Q: What does HSE06 on r2SCAN geometries give for a Zn atom (bonded to 4 O; 3.78 Å from the defect) at an O vacancy (charge +2; the missing O was bonded to 1 Ga and 3 Zn; nearest metals Zn at 2.1 Å, Zn at 2.6 Å, Zn at 2.7 Å, Ga at 2.9 Å and In at 3.5 Å) in InGaZnO$_{4}$ in the amorphous phase (remark: such values missed their lab check; a learned potential made the glass)?
A: The nuclear quadrupole coupling constant C_Q of ⁶⁷Zn is 31.1 MHz.